First-principles data

Q: What does r2SCAN meta-GGA give for a neutral tin vacancy (V_Sn) in monoclinic Hf-Au-Sn compound Hf₃Au₄Sn₄ (Cm)?
A: The change in total cell magnetization due to one vacancy is 0.00 μB.

Q: What does r2SCAN meta-GGA give for triclinic Si₃₉BC₃₉As (P1)?
A: The ΔEf is -0.26 eV atom⁻¹.

Task: estimate the the study of doping limits (r2SCAN+rVV10, against HSE06's band edges) result for tetragonal potassium lithium indium telluride KLi₃In₄Te₈ (P-4).
Answer: n-type doping limit (E_CBM − EF) 1.30 eV

Task: estimate the r2SCAN meta-GGA result for ScHf2Ti6N11 (Cm).
Answer: ΔEf -1.81 eV atom⁻¹

Task: estimate the r2SCAN meta-GGA result for trigonal cobalt palladium oxide Co₂PdO₄ (P-3m1).
Answer: ΔEf -1.04 eV atom⁻¹

Q: What does r2SCAN meta-GGA give for rhombohedral PbBO₃ (R-3)?
A: The density ρ is 6.88 g cm⁻³, the energy relative to the most stable decomposition products is 7 meV atom⁻¹ and the E_coh per atom is 5.37 eV atom⁻¹.

Q: What does r2SCAN meta-GGA give for monoclinic bismuth titanium oxide Bi₂TiO₅ (1 0 -2) (P2₁) (remark: perhaps lowered by a distortion)?
A: The surface energy γ is 0.58 J/m2.

Q: What does r2SCAN+rVV10 give for HgWO4 (P21/c)?
A: The density ρ is 9.09 g cm⁻³ and the E_coh per atom is 5.16 eV atom⁻¹.
Experimentally, HgWO4 (monoclinic, C2/c) has a density of 9.212 g/cm³.

Task: estimate the r2SCAN meta-GGA result for NaCmGe38Se8S32 (P-1).
Answer: ΔEf -0.23 eV atom⁻¹

Task: estimate the r2SCAN meta-GGA result for tetragonal Ti₂CO (P4/mmm).
Answer: surface energy for the energetically favored orientation and termination 1.37 J/m2 and work function of the most stable termination of the lowest-energy surface 3.19 eV

Q: What does r2SCAN meta-GGA give for CoTi7N8 (Fm-3m)?
A: The B0 is 287 GPa.

Q: What does G0W0@r2SCAN, before the exciton give for orthorhombic AlSbO₄ (Pna2₁)?
A: The calculated G0W0 band gap without excitonic effects is 4.83 eV.

Q: What does r2SCAN+rVV10 give for monoclinic strontium protactinium nitride Sr₄PaN₄ (C2/m)?
A: The surface energy for the energetically favored orientation and termination is 0.47 J/m2 and the work function of the most stable termination of the lowest-energy surface is 2.84 eV.

Q: What does r2SCAN meta-GGA give for tetragonal SmZnAsO (P4/nmm)?
A: The cell volume per atom is 17.9 Å^3/atom.

Task: estimate the HSE06 hybrid DFT result for CaHg2Cd2O4(OH)F (C2/m).
Answer: calculated bandgap energy 2.47 eV

Task: estimate the r2SCAN+rVV10 result for monoclinic zinc titanium nitride ZnTiN₂ (1 1 -1) (Cc).
Answer: surface energy γ 1.97 J/m2

Task: estimate the r2SCAN meta-GGA result for trigonal Ni-Ir-Pt compound Ni₃IrPt₂ (P3m1).
Answer: ΔEf -0.01 eV atom⁻¹

Task: estimate the r2SCAN+rVV10 result for triclinic CsLi₁₀MgGeSb₃S₁₆ (P-1).
Answer: density ρ 2.64 g cm⁻³, energy relative to the most stable decomposition products 34 meV atom⁻¹ and E_coh per atom 3.54 eV atom⁻¹

Q: What does r2SCAN meta-GGA give for orthorhombic potassium yttrium germanide KY₄Ge₅ (Cmcm)?
A: The ΔEf is -0.81 eV atom⁻¹.

Task: estimate the r2SCAN meta-GGA result for orthorhombic Ca₃SbN (1 3 1) (Cmcm).
Answer: surface energy γ 0.57 J/m2

Task: estimate the r2SCAN meta-GGA result for hexagonal potassium niobium sulfide KNbS₂ (P6₃/mmc).
Answer: B0 78 GPa

Q: What does r2SCAN+rVV10 give for Rb13Ag2P5 (P-3m1)?
A: The cell volume per atom is 33.6 Å^3/atom.

Task: estimate the HSE06 hybrid DFT result for tetragonal TlInTe2 (I4/mcm).
Answer: calculated bandgap energy 0.94 eV
Experiment gives TlInTe2 (I4/mcm) a band gap of 0.86 eV (indirect).

Task: estimate the r2SCAN meta-GGA result for tetragonal Cd₂SnSiP₄ (I-4).
Answer: calculated direct band gap 1.58 eV